amorphous Ga-Zn mixed oxide with a molar Ga-to-Zn ratio of 2:1, O atom (bonded to 2 Ga and 1 Zn; 2.99 Å from the defect) at an O vacancy (charge 0; the missing O was bonded to 3 Ga; nearest metals Ga at 1.5 Å, Ga at 1.9 Å, Ga at 2.2 Å, Ga at 3.1 Å and Zn at 3.4 Å) by r²SCAN (remark: such values missed their lab check; a learned potential made the glass; includes a lasting rearrangement of the glass) -> ¹⁷O quadrupole coupling constant (C_Q) 5.85 MHz, η (EFG) 0.42
baddeleyite (ZrO2), Co-for-Zr substitution (Co_Zr), charge +1, spin 2, about C1 symmetry, nucleus: O with 1 Co at 1.73 Å and 2 Zr at 2.25 to 2.26 Å, 1.73 Å from the atom with the most spin by HSE06 (remark: a lower, rearranged state exists; the ground state is unsure) -> p-orbital spin population in the atom's PAW sphere 0.276 electrons
InGaZnO4 [P2/m], Mg on Zn's site next to interstitial F, with its cations ordered, net spin 1 μB at charge 0 and 0 μB at charge -1 by DD-r²SCAN (remark: the same atoms are lower as another defect; the carrier changes its orbital on the way; from an extrapolated curve; such barriers missed their lab check, and real ones can be far lower) -> ΔEb for hole capture, q = -1 (classical, from potential energy curves along the configuration coordinate) 0.02 eV
bare (110) face of GaAs, surface As atom (bonded to 3 Ga, and to Ti of the adsorbate; 0.2 Å below the adsorbate-free surface's top heavy atom) beside intact adsorbed Ti(NMe2)4, coverage 0.74 × 10¹⁴ cm⁻² by r²SCAN ΔSCF on r²SCAN+rVV10 geometries (remark: its lab check passed, but had no case like this; its calibration, in a metal, may not carry over) -> binding energy Eb of the arsenic 3d5/2 level with respect to the vacuum level of the surface without adsorbates (calibrated to one measured line) 45.22 eV
beta-Si3N4, Rh-for-Si substitution (Rh_Si), defects of charge +1 at 1×10²⁰ cm⁻³, 300 K, single-mode relaxation time approximation, no scattering by free electrons or holes by r²SCAN + T-matrix and Boltzmann transport (remark: this method missed its lab check on dopants that give free carriers; the defect's scattering is probably a little low; may not be converged in the phonon mesh; this method makes the pure crystal's conductivity far too high) -> upper cutoff frequency for 50% of the cumulative phonon thermal conductivity 2.7 THz, phonon MFP at 50% thermal conductivity accumulation 170 nm
the reaction SiHCl* → SiH* + Cl* on Rh(100) by harmonic transition-state theory on rev-vdW-DF2 (remark: this method missed its lab check on barriers; the saddle is mainly another motion than the bond's breaking) -> decadic logarithm of the forward rate coefficient in s⁻¹ at 200 °C 12.1, decadic logarithm of the forward rate coefficient in s⁻¹ at 300 °C 12.1, decadic logarithm of the forward rate coefficient in s⁻¹ at 400 °C 12.1, log10 kb (s⁻¹ per site, unit coverages) at 300 °C 1.5
the gas-phase protolysis Ta(NH2)3F2 + NH3 → Ta(NH2)4F + HF by CCSD(T)//ωB97X-D3(BJ) (remark: the same calculation in ωB97M-V missed its lab check on transition metals' reaction enthalpies) -> heat of reaction ΔH at 298 K 102.7 kJ/mol
amorphous mixed oxide of indium, gallium and zinc in the atomic proportions 3:1:1, O atom (bonded to 4 In and 1 Zn; 2.60 Å from the defect) at an O vacancy holding one H (charge -1; as H on metal; the missing O was bonded to 2 In and 2 Zn; nearest metals Zn at 1.7 Å, Zn at 1.9 Å, In at 2.4 Å, Zn at 2.5 Å and Ga at 3.2 Å) by r²SCAN (remark: not checked against measurements; a learned potential made the glass; it may ionize in a larger cell; metals trap two of the electrons, and in HSE06 such forms are almost never as stable as charge +1; includes a lasting rearrangement of the glass; without the cell's charged background, about 0.2 eV higher per unit of positive charge; with the core hole its sign may differ) -> O 1s BE shift (initial state only) vs. mean O BE of the defect-free film -0.51 eV, O 1s binding energy shift without final-state effects, relative to the same atom in the absence of the defect 0.03 eV
rock salt GaN with Mg on 8.33% of the cation sites and Ta on 4.17% of the cation sites, stress-free, one quasi-random Ga42Mg4Ta2N48 cell by r²SCAN+rVV10 -> average QTAIM atomic charge of Ga 1.75 e, average QTAIM atomic charge of Ta 2.68 e, average QTAIM atomic charge of Mg 1.72 e, average QTAIM atomic charge of N -1.79 e
zinc on the hafnium site near the interface of a-HfO2 on a-In3GaZn2O8, z = 2.0 Å into a-HfO2 (z = 0 at interface 1), bonding neighbors: 8 O by HSE06 (remark: one site in one model; includes a wider rearrangement of the stack; involves a charge at which the stack's own anions bond to each other; not converged with the cell's size; this method missed its lab check; includes rebonding) -> 1D configuration coordinate offset ΔQ, charge states +2/0 11.8 amu^½ Å
bare monoclinic HfO2(-111) slab, one impact of a neutral 25 eV Br atom, perpendicular incidence, aimed 0.1 Å off the highest Hf atom, path 1.69 Å from O (at the top) and 0.10 Å from Hf (0.9 Å below the top), substrate at 0 K by PBEsol molecular dynamics (remark: not checked against measurements; one trajectory, not a mean) -> residual broken-bond count in the slab 0.00
amorphous Si2N2O with 1.7 NH2, 3.4 OH and 3.4 NH per nm², recoil ejection of O from the surface, kick along the outward normal to the O atom, which has 2 O-Si bonds to the surface and lies 2.79 Å below the highest atom, 1.18 nm² cell at 0 K, one trajectory after a recoil of 17.06 eV by r²SCAN molecular dynamics (remark: a learned potential made the glass) -> height gained by the oxygen atom after 3.79 fs 0.54 angstrom, height gained by the oxygen atom after 7.83 fs 1.07 angstrom, height gained by the oxygen atom after 11.72 fs 1.51 angstrom, height gained by the oxygen atom after 17.81 fs 2.02 angstrom, height gained by the oxygen atom after 25.45 fs 2.54 angstrom, height gained by the oxygen atom after 33.88 fs 3.04 angstrom
amorphous mixed oxide of indium, gallium and zinc in the atomic proportions 2:1:3, metal atom (of those within 4 Å) whose 1s level changes most at interstitial H (charge +1) by HSE06 on r²SCAN geometries (remark: such values missed their lab check; a learned potential made the glass; most sites include a lasting rearrangement of the glass) -> ⁶⁷Zn nuclear quadrupole coupling constant C_Q (mean absolute value, 13 sites with Zn in that position) 23.1 MHz, ⁶⁷Zn C_Q magnitude (min of 13 Zn sites) 11.5 MHz, ⁶⁷Zn NMR quadrupolar coupling magnitude abs(C_Q), highest of 13 Zn sites 35.0 MHz, site-to-site variation in the absolute ⁶⁷Zn quadrupole coupling constant C_Q (1σ, 13 zinc sites) 7.4 MHz, ⁶⁷Zn quadrupole coupling constant magnitude C_Q averaged over the 9 sites where the ⁶⁷Zn bonds to 4 O 23.4 MHz, ⁶⁷Zn quadrupole coupling constant magnitude C_Q averaged over the 4 sites where the ⁶⁷Zn bonds to 5 O 22.4 MHz
Si dangling bond back-bonded to two Si and one O near the SiO2/Si(001) interface, 1.2 Å into the Si from interface 1, total charge 0, reaction: Si-H + HCl → Si-Cl + H2 by r²SCAN+rVV10 (remark: one path at one site in one model; not checked against measurements) -> energy of the activated complex (ref. charge-neutral passivated site alone and free HCl) 1.12 eV, energy of the reaction end point, taking the isolated charge-neutral passivated site plus HCl(g) as zero -1.12 eV, E(separated products) − E(separated reactants) -1.00 eV
MoO2Cl2(ads) → MoOCl2(ads) + O(ads) on Mo3Si(110) (Si termination, H precoverage 14.8 nm⁻²), in-plane cell area 1.35 nm² by harmonic transition-state theory on optB88-vdW//rev-vdW-DF2 (remark: the same calculation in rev-vdW-DF2 missed its lab check on clean surfaces' barriers; the layer rearranges into a higher form than its reference, and a lower one may exist; a lower path, on which other bonds change too, may exist; may be too fast, as any rise to the separated fragments isn't counted) -> log10 γ (reaction probability per gas-phase collision with the surface, no blocking by the layer, 300 °C) 0.0
AlI3 adsorbed on Al/Rh-terminated RhAl(110) precovered with 4.9 I per nm², 1.01 nm² cell by r²SCAN+rVV10//rev-vdW-DF2 (remark: the same calculation in rev-vdW-DF2 missed its lab check on clean surfaces; an adsorbed state may be short-lived) -> adsorption energy E_ads (negative = bound) -0.62 eV
amorphous mixed oxide of indium, gallium and zinc in the atomic proportions 10:1:1, O atom (bonded to 2 In, 1 Ga and 1 Zn; to 3 In and 1 Ga without the defect; 2.18 Å from the defect) at an O vacancy (charge 0; the missing O was bonded to 2 Ga and 1 Zn; nearest metals Ga at 1.5 Å, Ga at 1.7 Å, Zn at 2.1 Å, Ga at 3.2 Å and In at 3.5 Å) by HSE06 on r²SCAN geometries (remark: such values missed their lab check; a learned potential made the glass; it may ionize in a larger cell) -> ¹⁷O quadrupole coupling constant (C_Q) 2.90 MHz
beta-Ga2O3 [C2/m], Ca on Ga's site next to Cl on O's site, charge +1, spin 1/2, on the O site with 3 Ga at a mean 1.91 Å and the Ga site with 6 O at a mean 2.00 Å, about C1 symmetry, nucleus: Ca with 5 O at 2.11 to 2.36 Å and 1 Cl at 2.55 Å, part of the defect, 2.36 Å from the atom with the most spin by r²SCAN on HSE06 geometries -> site spin magnetisation (Voronoi-cell integration) -0.004 electrons
O-site N with added F close to the a-Al2O3/a-InGaZnO4 interface, at a depth of 0.2 Å in amorphous InGaZnO4 from interface 1 by HSE06 (remark: one site in one model; includes a wider rearrangement of the stack; its depth differs with its charge; not checked against measurements) -> binding energy Eb referenced to an isolated F atom, positive for a bound state, with the defect charge unchanged at +4 4.35 eV, binding energy Eb referenced to an isolated F atom, positive for a bound state, with the defect charge unchanged at +3 4.71 eV, binding energy Eb referenced to an isolated F atom, positive for a bound state, for the Fermi level at the middle of the amorphous InGaZnO4 band gap 3.73 eV
transition state for the gas-phase ligand-exchange reaction IrCl(CO)3 + SiH(CH3)3 → IrH(CO)3 + SiCl(CH3)3, reaction step 2 of 2 on the singlet potential energy surface by ωB97X-D3(BJ) -> Ir-Cl bond length (bond that breaks during the reaction) 2.44 angstrom, Mayer bond order (MBO) of the Ir–Cl bond cleaved during the reaction 0.41, Si-H bond length (bond that breaks during the reaction) 3.03 angstrom, Mayer bond order (MBO) of the Si–H bond cleaved during the reaction 0.00, r(Ir–H) for the bond made in the reaction 1.62 angstrom, bond order (Mayer) of the Ir–H bond formed on going from reactants to products 0.80
bare Ru(0001), band of the symmetric Ru-Si stretch of SiH bonded to three Ru (one mode per cell) at the reacting site after the step SiH3* → SiH2* + H* (earlier: SiH4 dissociates at its bond to H), 1.0 nm² cell by r²SCAN+rVV10 (remark: such values missed their lab check in r2SCAN+rVV10; other bonds also changed, which the equation doesn't show; the product may have lower forms) -> harmonic normal-mode frequency 429 1/cm, harmonic band position after H → D exchange 422 1/cm
V_O close to the interface of SiO2 with unstrained Si0.25Ge0.75(001), z = 1.5 Å into a-SiO2 (z = 0 at interface 1), bonding neighbors: 2 Si by HSE06 (remark: one site in one model; one charge is only metastable; not converged with the cell's size; this method missed its lab check) -> (+2/0) charge transition level above the a-SiO2 VBM 3.16 eV, EC − Et (+2/0, a-SiO2) 4.31 eV
gas-phase reaction Sn(CH3)2(OH)2 + H2O → Sn(CH3)(OH)3 + CH4 by ωB97X-D3(BJ) -> ΔS‡(298 K, 1 bar) relative to separated reactants on the singlet surface -163.5 J/(mol K), ΔZPVE from the separated reactants to the singlet TS -1.0 kJ/mol
CoH(PF3)4 adsorbed on the Co/Si-terminated (100) surface of CoSi precovered with Co at 20.5 nm⁻², in-plane cell area 1.56 nm² by RPBE//rev-vdW-DF2 (remark: the same calculation in rev-vdW-DF2 missed its lab check on clean surfaces; may include the slab's own magnetism; it may split as it lands) -> adsorption energy E_ads (negative = bound) 0.92 eV
gaseous SiHMe, name: hydrido(methyl)silicon by G0W0@ωB97X-D3(BJ)//ωB97X-D3(BJ) -> binding energy of occupied level 1, counted from the highest, with levels of like energy grouped 8.8 eV, binding energy of occupied level 2, counted from the highest, with levels of like energy grouped 11.5 eV, binding energy of occupied level 3, counted from the highest, with levels of like energy grouped 14.5 eV, binding energy of occupied level 4, counted from the highest, with levels of like energy grouped 16.2 eV
polar Pca2₁ phase of ZrO2 with 6.25 cat.% Er and compensating vacancies on 1.56% of O sites, (111) film, 0% biaxial strain, Zr30Er2O63 SQS cell, homogeneous polarization switching via Pbcm with O crossing the cation planes by HSE06 on r²SCAN+rVV10 geometries (remark: not checked against measurements) -> polarisation switching barrier 165.4 meV per formula unit
shorted Hf0.5Zr0.5O2-based FeCAP (Pca21 phase, (111) orientation) with Pt(111) electrodes, 6 cation planes thick, ordered alloy, fcc Pt strained to fit the film, abrupt single-domain model, polarization counted from cubic fluorite, with W in place of all the outermost cations and 1 O added for each outermost cation at its top interface, polarized away from the top interface by spin-polarized r²SCAN+rVV10 on geometries relaxed without spin (remark: the same calculation in HSE06 missed its lab check; an electrode reconstructed; sensitive to spin; the film became distorted at an interface) -> electron barrier height for polarization directed away from the interface 2.32 eV, electron barrier Φe at the interface with positive bound polarization charge 2.38 eV, Φp (P pointing away from the interface) 2.25 eV, hole Schottky barrier height with polarization pointing toward the interface 2.20 eV
wurtzite AlN, defect pair of a Ge-for-Al substitution and a Ca-for-Al substitution (Ge_Al–Ca_Al), charge +1, spin 1/2, about C1 symmetry, nucleus: Al with 4 N at 1.86 to 1.90 Å, 1.9 Å from the atom with the most spin, the higher in isotropic coupling's size of 2 such by r²SCAN on HSE06 geometries -> e²qQ/h of ²⁷Al 5.71 MHz, site spin magnetisation (Voronoi-cell integration) -0.006 electrons
vacant Si site on the Si-terminated (021) facet of TiSi2 in the C49 structure, surface atoms displaced to the lowest-energy structure found in the as-cut cell by RPBE (remark: the same calculation in r2SCAN missed its lab check on pure metals' adatoms; its lowest form is 2 × Si vacancy plus Si adatom; a lower path may exist; may depend on the cell's size; uses lower magnetic states in which it wasn't relaxed) -> hopping barrier across [100] 1.37 eV, total activation energy of diffusion (E_form + E_mig), direction perpendicular to [100], stoichiometric crystal at 300 °C 1.76 eV, diffusion barrier across [100] measured from the lowest-energy metastable state on the pathway 1.23 eV
alpha-Al2O3 [R-3c], defect pair of a Mg-for-Al substitution and a Mg-for-Al substitution (Mg_Al–Mg_Al), charge -1, spin 1/2, about C1 symmetry, nucleus: O with 4 Al at 1.85 to 1.99 Å, 2.62 Å from the atom with the most spin by DD-PBE0 on HSE06 geometries -> ¹⁷O Fermi contact term -2.09 MHz, anisotropic ¹⁷O hyperfine coupling constant b (A∥ = a + 2b) -4.28 MHz, e²qQ/h for ¹⁷O 2.24 MHz, site spin magnetisation (Voronoi-cell integration) 0.021 electrons
amorphous Ga-Zn mixed oxide with a molar Ga-to-Zn ratio of 1:2, Zn atom (bonded to 3 O; to 4 O without the defect; 2.11 Å from the defect) at an O vacancy holding one H (charge -1; as H on metal; the missing O was bonded to 1 Ga and 3 Zn; nearest metals Zn at 1.3 Å, Ga at 1.7 Å, Zn at 2.0 Å, Zn at 2.1 Å and Zn at 3.2 Å) by LAK on r²SCAN geometries (remark: such values missed their lab check; a learned potential made the glass; it may ionize in a larger cell; metals trap two of the electrons, and in HSE06 such forms are almost never as stable as charge +1) -> ⁶⁷Zn quadrupolar coupling constant C_Q 43.2 MHz
gaseous Ir(hfac)(cod), name: (1,5-cyclooctadiene)(hexafluoroacetylacetonato)iridium by binary-encounter-Bethe (BEB) theory on G0W0 levels//ωB97X-D3(BJ) (remark: not checked against measurements) -> 50 eV total electron ionisation (EI) cross-section 42.3 Å², 70 eV total electron ionisation (EI) cross-section 46.1 Å², 100 eV total electron ionisation (EI) cross-section 46.2 Å², 200 eV total electron ionisation (EI) cross-section 38.5 Å², 500 eV total electron ionisation (EI) cross-section 23.6 Å², 1000 eV total electron ionisation (EI) cross-section 14.6 Å²